With r2SCAN, we obtain for intermetallic Hf2Mn3Ir [R-3m, no. 166] a lead of the lowest order, collinear or not, over parallel spins of 78 meV per magnetic atom.